First-principles data

| Compound | Space group | System | Functional | Remark | Result |
|---|---|---|---|---|---|
| La3Cu2BiO8 | P4mm | Li substituting for Cu (site 1 of 2), 1 in 4 | r2SCAN | - | cell length a 3.987 Å; unit cell dimension c 12.53 Å; average bond length at the dopant site (4 nearest neighbors) 2.128 Å; volumetric strain based on volume per atom 0.026 % |
| Mn3Ru2CoAs3 | Amm2 | - | r2SCAN | - | cell length a 3.650 Å; unit-cell edge length b 11.15 Å; unit cell dimension c 6.273 Å; theoretical density 8.461 g/cm³; mean NN distance 2.445 Å; minimum nearest-neighbour distance 2.323 Å |
| La2IrGe3 | Fmmm | Pd substituting for Ir, 1 in 4 | r2SCAN | - | cell length a 8.582 Å; unit-cell edge length b 8.737 Å; unit cell dimension c 14.78 Å; average bond length at the dopant site (3 nearest neighbors) 2.465 Å; volumetric strain based on volume per atom 0.278 % |
| Hf5In3 | - | (110) surface slab, ≈11-Å-thick layer, film plane {100} in the underlying cubic frame | PBEsol | - | cell length a 4.346 Å; unit-cell edge length b 17.97 Å; mean NN distance 3.021 Å; out-of-plane distance between the outermost atoms 8.932 Å |
| ordered AlAs0.5Sb0.5 | Pm | - | r2SCAN | - | cell length a 7.266 Å; unit-cell edge length b 4.194 Å; unit cell dimension c 10.28 Å |
| La2NiPtO6 | C2/m | Bi substituting for Ni, 1 in 4 | r2SCAN | not the ground state | cell length a 9.951 Å; unit-cell edge length b 5.600 Å; unit cell dimension c 5.747 Å; average bond length at the dopant site (6 nearest neighbors) 2.240 Å; volumetric strain based on volume per atom 5.231 % |
| W2MoSiC4 | P3m1 | - | r2SCAN | - | cell length a 3.129 Å; unit cell dimension c 11.44 Å; theoretical density 9.243 g/cm³; mean NN distance 1.962 Å; minimum nearest-neighbour distance 1.880 Å |
| SrCa2WN4 | Pmn2_1 | point defect Ag_Sr, 1/4 substitution | r2SCAN | - | cell length a 7.715 Å; unit-cell edge length b 6.357 Å; unit cell dimension c 5.608 Å; average bond length at the dopant site (5 nearest neighbors) 2.585 Å; volumetric strain based on volume per atom -1.854 % |
| MgGa2Se2Te2 | P1 | - | r2SCAN | - | cell length a 5.966 Å; unit-cell edge length b 6.034 Å; unit cell dimension c 6.981 Å |
| Sr2ZrSnO6 | P2_1/c | - | r2SCAN | - | cell length a 5.760 Å; unit-cell edge length b 5.783 Å; unit cell dimension c 9.976 Å |
| Ti2NbMo5 | I4/mmm | Zr substituting for Nb, 1 in 4 | r2SCAN | - | cell length a 6.347 Å; unit cell dimension c 6.336 Å; average bond length at the dopant site (8 nearest neighbors) 2.783 Å; volumetric strain based on volume per atom 0.631 % |
| InAl7N8 | Pm | - | r2SCAN | - | cell length a 5.479 Å; unit-cell edge length b 3.153 Å; unit cell dimension c 10.19 Å |